Calculations on the F$_{\mathrm{O}}$-Zn$_{\mathrm{Al}}$ associate in alpha-aluminum(III) oxide (space group R$\bar{3}$c) (charge 0, atom: F with 3 Al at 1.89 to 2.15 Å and 1 Zn at 2.36 Å, part of the defect) with r²SCAN yield a Bader charge of F (ground state) of -0.93 e.
Calculations on the reaction H2* + Cl* → HCl* + H* on Si-terminated ZrSi2(021) (axes c < a < b) with optB88-vdW//rev-vdW-DF2 (remark: the same calculation in rev-vdW-DF2 missed its lab check) yield an activation barrier from the separately adsorbed reactants of 1.33 eV.
Calculations on an inhibitor layer of (dimethylamino)dimethyl(3,3,3-trifluoropropyl)silane (bound by SiMe2(C2H4CF3)(NMe2) + H* → SiC5H10F3* + C2H7N) on methylated amorphous SiO2 (a model of SiOCH), with 2.8 Si-CH3 and 1.4 OH per nm² (1.45 nm² cell) with rev-vdW-DF2//r2SCAN+rVV10 (remark: r2SCAN+rVV10 missed its lab check on layers' densities and losses; another form might fill its gaps; one patch of a glass that a learned potential made; the slab may have a lower form) yield a reaction energy per added molecule (from 0 to 0.7 per nm²) of -1.11 eV and a reaction energy per added molecule (from 0.7 to 1.4 per nm²) of 0.30 eV.
Calculations on the Ti_Cu + H_i defect complex in copper (Cu) (space group Fm$\bar{3}$m) (periodic simulation cell of 108 sites) with PBEsol on rescaled r2SCAN geometries (remark: not checked against measurements) yield a binding energy (of the most stable configuration found, positive if they attract) of 0.092 eV.
With transition-state theory on rev-vdW-DF2//r2SCAN+rVV10, we obtain for H2 adsorbed on a full inhibitor layer of butylphosphonic acid (bound by BuPO3H2 → PC4H10O3* + ½ H2; 5.7 per nm²) on pristine Ru(0001) (10 Pa gas pressure, 1.57 nm² cell) (remark: r2SCAN+rVV10 missed its lab check on layers' densities and losses; includes a rearrangement of the surface) a log10 of the equilibrium fractional coverage by the intact molecule, ignoring reactions (250 °C) of -8.6.
With PBEsol on HSE06 geometries, we obtain for Vac$_{\mathrm{N}}$ in beta-trisilicon tetranitride (charge 0, spin 1/2, on the N site with 3 Si at a mean 1.73 Å, about Cs symmetry, nucleus: N with 3 Si at 1.73 Å, 4.37 Å from the atom with the most spin, mean of 2 alike) an isotropic ¹⁴N hyperfine coupling a of 2.57 MHz, an axial ¹⁴N hyperfine coupling b (A∥ = a + 2b) of 0.28 MHz, a quadrupole coupling eQVzz/h of ¹⁴N of -2.18 MHz and a net spin on the atom (in its Voronoi cell) of 0.006 electrons.
Calculations on tBuOH adsorbed on bare W(110) (coverage 0.88 per nm², intact) with rev-vdW-DF2 yield a shortest bond from adsorbate O to surface W of 2.23 Å.
Calculations on the etch step (*Si)2SiCl2 + HCl(g) → (*Si)SiCl3 + *SiH (HCl breaking the Si-Si back bond; once the site has reacted with 1 Cl2) on Si(100)-(2×1) slab fully Cl-capped at the dimers, one Cl per dimer atom (1.18 nm² supercell) with rev-vdW-DF2//r2SCAN+rVV10 (remark: r2SCAN+rVV10 missed its lab check on barriers; includes the strain of a crowded layer) yield an activation barrier (from the adsorbed state) of 1.49 eV, a transition-state energy (relative to the separated reactants) of 1.33 eV, a reverse barrier of 2.33 eV and an overall barrier (largest rise from any state to a later one) of 1.49 eV.
With r2SCAN+rVV10 on rescaled rev-vdW-DF2 geometries, we obtain for Si-terminated NbSi$_2$(10$\bar{1}$2) with one Nb atom 1.2 Å below the surface replaced by Mg (remark: the same calculation in rev-vdW-DF2 missed its lab check on pure metals) a substitution energy (Mg taken from solid Mg, Nb returned to solid Nb) of 1.23 eV and a segregation energy (from the like site 4.1 Å deep, negative if this site is favored) of -1.88 eV.
Calculations on the step along [1-11] on the (110) surface of NiAl (space group Pm-3m) (unreconstructed, one layer high, from the vicinal (3 2 -1) surface with terraces 5.8 Å wide, for the Al atom with 10 neighbours within 2.98 Å) with PBEsol yield an outward displacement from the bulk site (normal to the vicinal surface) of 0.09 Å and a mean change in its bond lengths from the bulk of 0.5 %.
With PBEsol on HSE06 geometries, we obtain for Rh$_{\mathrm{Ga}}$ in indium gallium zinc oxide (InGaZnO$_4$) (space group P2/m) (Ga and Zn ordered in rows, charge +1, spin 1/2, about Cs symmetry, nucleus: Ga with 5 O at 1.85 to 2.19 Å, 3.4 Å from the atom with the most spin, mean of 2 alike) a quadrupole coupling eQVzz/h of ⁶⁹Ga of -11.9 MHz and a net spin on the atom (in its Voronoi cell) of 0.012 electrons.
With ωB97X-D3(BJ), we obtain for gaseous GaH3⁻ (doublet, anion of: gallium trihydride) a Ga-H distance (center to ligand) of 1.615 Å and a H-Ga-H angle of 113 degrees.
With HSE06, we obtain for the C$_{\mathrm{O}}$-Si$_{\mathrm{Hf}}$ associate in hafnium(IV) oxide (HfO$_2$) (space group Pca2$_1$) (ground-state structure at each charge state q) (remark: the supercell may bias an open shell's anisotropy; not checked against measurements) a slope of the formation energy with tensile biaxial strain in the (001) plane (charge +1, Fermi level at the valence band top) of -129 meV/% and a slope of the formation energy with tensile strain under uniaxial stress along [100] (charge +1, Fermi level at the valence band top) of -28 meV/%.
With PBEsol, we obtain for the Σ27 (552)[1-10] symmetric tilt grain boundary in bcc Mo (remark: the same calculation in r2SCAN missed its lab check) a grain boundary energy of 2.162 J/m².
With r2SCAN + Landauer transport, we obtain for the bcc Mo(110) / about 10 Å of melt-quenched TaN / fcc Cu(111) junction (mean of 3 small samples, listed from the bottom up, matched at 11:14 surface cells, strained by up to 1.7%, each crystal's close-packed rows turned from the last one's by 4°) (remark: this method missed its lab check on sharp joins of pure metals; a learned potential made the glass) a specific resistance of 4.06 fΩ m².
Calculations on gaseous SFBr⁺ (doublet, cation of: bromofluorosulfur) with ωB97X-D3(BJ) yield a zero-point energy of 0.109 eV.
Calculations on the short-circuited W(110)/Pca2_1-Hf$_{0.5}$Zr$_{0.5}$O$_2$(001)/W(110) heterostructure (8 cation planes thick, ordered alloy, bcc W strained to fit the film, abrupt single-domain model, polarization counted from cubic fluorite, with Ta in place of all the outermost cations and 1/2 O added for each outermost cation at its top interface) with r2SCAN+rVV10 (remark: not checked against measurements) yield a difference between the polarities in the two interfaces' mean electron barrier (polarized up minus down) of -0.60 eV, an energy difference between the polarities (polarized up minus down) of -0.38 J/m² and a voltage on the top electrode that makes both polarities equally stable (to first order) of 0.35 V.
With PBEsol + Kubo-Greenwood, we obtain for a random distribution of interstitial hydrogen in scandium trialuminide (Al$_3$Sc) (space group Pm$\bar{3}$m) (defect-to-lattice-site ratio 12.0:100, initial position set by a DFT site search, no thermal displacements, directional average) (remark: not checked against measurements; the interstitials may not be on their most stable site; another site could change it twofold or more) a residual resistivity of 20.9 μΩ cm and a residual resistivity per defect concentration of 1.7 μΩ cm per % of sites.
Calculations on a 4-layer stack of InSe in AbbA BccB AbbA BaaB stacking (sites lettered from the bottom, anions in capitals) with HSE06-D3(BJ) on r2SCAN+rVV10 geometries (remark: not checked against measurements) yield an electrostatic potential step (vacuum above minus below) of -0.9 mV and an out-of-plane 2D polarization (positive upward) of -0.008 pC/m.
With detailed balance with unit sticking on RPBE//rev-vdW-DF2, we obtain for SiHI$_3$ on the Co/Si-terminated (100) surface of CoSi (remark: the same calculation in rev-vdW-DF2 missed its lab check on binding energies; an adsorbate has partly split; some starts fell apart, so it may be short-lived) a log10 of the desorption rate constant in s⁻¹ (200 °C) of 5.0, a log10 of the desorption rate constant in s⁻¹ (300 °C) of 7.1 and a log10 of the desorption rate constant in s⁻¹ (400 °C) of 8.6.
Calculations on the Ge$_{\mathrm{Al}}$-O$_{\mathrm{N}}$ associate in aluminium nitride (AlN) (q = 0) with r²SCAN (remark: such values missed their lab check, which had only other elements) yield an initial-state Al 2p binding-energy shift from the perfect crystal (mean over 2 atoms 2.2 Å from the defect's centre) of 0.28 eV, an initial-state Al 2p binding-energy shift from the perfect crystal (one atom 2.3 Å from the defect's centre) of 0.15 eV, an initial-state Al 2p binding-energy shift from the perfect crystal (one atom 2.9 Å from the defect's centre) of 0.14 eV, an initial-state Al 2p binding-energy shift from the perfect crystal (mean over 3 atoms 4.1 Å from the defect's centre) of -0.01 eV and an initial-state Al 2p binding-energy shift from the perfect crystal (one atom 5.2 Å from the defect's centre) of -0.23 eV.
Calculations on a Si atom (bonded to 4 O at 1.53 to 1.69 Å; 1.5 Å from the defect's centre; 4.0 Å into the amorphous SiO2 from the interface) at an O dangling bond (backed by one Si) (charge -1; 5.5 Å into the amorphous SiO2 from the interface) in a stack of SiO$_2$ on Si$_{0.75}$Ge$_{0.25}$(001) pseudomorphic to Si with HSE06 ΔSCF (remark: atoms' shifts narrowly missed their lab check; one small model of the interface; the alloy is an ordered stand-in; the frozen core made Si's shifts 12% too large in test molecules; includes this model's interface dipole) yield a core-level Si 2p binding-energy shift (relative to the mean line inside the Si0.75Ge0.25 without the defect) of 1.04 eV.
With LAK on r2SCAN geometries, we obtain for an O atom (bonded to 2 In and 2 Zn at 1.94 to 2.42 Å) in non-crystalline In–Ga–Zn oxide with [In]:[Ga]:[Zn] = 5:1:6 (pristine structure from quench run 3) (remark: such values missed their lab check; a learned potential made the glass) a quadrupole coupling C_Q of ¹⁷O of -2.56 MHz.
Calculations on a single Mo adatom at a close-packed step of Ta(110) with r2SCAN+rVV10 (remark: this method missed its lab check on barriers; the slab's magnetism may be an artefact) yield a hopping barrier along the step's foot of 0.534 eV, a Ehrlich-Schwoebel barrier by a hop (descent saddle less terrace saddle) of 1.400 eV and a Ehrlich-Schwoebel barrier by exchange (descent saddle less terrace saddle) of -0.418 eV.
With scalar-relativistic LDA, we obtain for the isolated neutral Ge–Ru diatomic system (lowest electronic state found, unrestricted calculation) (remark: unlike r2SCAN's) a net number of unpaired spins (0.3 Å apart) of 2, a net number of unpaired spins (0.5 Å apart) of 0.00, a net number of unpaired spins (1.5 Å apart) of 0.00 and a net number of unpaired spins (1.6 Å apart) of 0.00.
With HSE06, we obtain for an O vacancy (charge +1; the missing O was bonded to 1 In, 1 Ga and 1 Zn; nearest metals Ga at 1.7 Å, In at 1.9 Å, Zn at 2.0 Å, Ga at 3.2 Å and Zn at 3.5 Å) in non-crystalline In–Ga–Zn oxide with [In]:[Ga]:[Zn] = 2:1:1 (remark: not checked against measurements; a learned potential made the glass) an energy relative to the mean of the two neighbouring charge states (positive if this form is never stable) of 1.27 eV.
Calculations on the reaction Si-O + NH3 → Si-NH2 + H-O of one molecule with one Si-O bond in Al$_2$SiO$_5$ (amorphous) (local environment of one typical 1.57 Å bond: 4 O around the attacked Si, 1 Si and 1 Al around the departing O, with a 162° bond angle at the latter) with r2SCAN+rVV10 (remark: a learned potential made the glass; other bonds change too; the attacked bond doesn't fully break) yield a zero-point correction to the transition-state energy (relative to the free gas and the empty glass) of 0.05 eV and a zero-point correction to the reaction energy (from the free gas and the empty glass) of 0.14 eV.
With r²SCAN, we obtain for substitutional B on the C site at the Si core of the basal 90° Shockley partial dislocation in carborundum (SiC) (space group P6$_3$mc) (4H polytype, Burgers vector 1/3⟨1-100⟩, line along ⟨11-20⟩, glide plane (0001), core structure: glide set, with the double-period reconstruction, one defect per 12.3 Å of line) (remark: this method missed its lab check in Si) a binding energy to the dislocation (positive if they attract, charge -1) of 0.94 eV, a binding energy to the dislocation (positive if they attract, charge +1) of 2.82 eV and a binding energy to the dislocation (positive if they attract, charge 0) of 1.50 eV.
Calculations on a surface Ti atom (bonded to 5 N, and to Cl of the adsorbate; 0.1 Å below the adsorbate-free surface's top heavy atom; one of 4 alike) beside intact adsorbed HfCl4 on bare (100) face of TiN (0.86 nm⁻² coverage) with PBEsol ΔSCF on r2SCAN+rVV10 geometries (remark: its lab check passed, but had no case like this; its calibration, in a metal, may not carry over) yield a core-level Ti 2p3/2 binding energy (from the Fermi level, calibrated to one measured line) of 454.78 eV.